Simulation summary

Formula, System, Theory, Remark, Result
a-SiO₂ with F at an areal density of 4.1 × 10¹⁴ cm⁻², "etch step (*O)2SiF2 + H(g) → (*O)SiHF2 + *O• (H• breaking the Si-O back bond, from the Si side), at a site with one Si that starts bonded to F at 1.56, F at 1.58, O at 1.60 and O at 1.61 Å, whose 1.60 Å bond breaks, 1.45 nm² cell", transition-state theory on RPBE//r²SCAN+rVV10, "r2SCAN+rVV10 missed its lab check on barriers; a lower path may exist; one patch of a glass that a learned potential made; one site of one small amorphous model; semilocal DFT tends to lower or remove radicals' barriers; the surface is metastable, as it has a lower form", "log10 of the rate of crossing the barrier in s⁻¹ (from the gas at 1 Torr, per free site, 25 °C) -32.1; log10 of the rate of crossing the barrier in s⁻¹ (from the gas at 1 Torr, per free site, 250 °C) -16.0; log10 of the rate of crossing the barrier in s⁻¹ (from the gas at 1 Torr, per free site, 600 °C) -7.5"
breakup of the gaseous As(OH)⁺ ion into a singly charged arsenic cation and neutral OH, -, ωB97M-V//ωB97X-D3(BJ), not checked against measurements; an atom's spin-orbit lowering may be too small, dissociation energy at 0 K 4.52 eV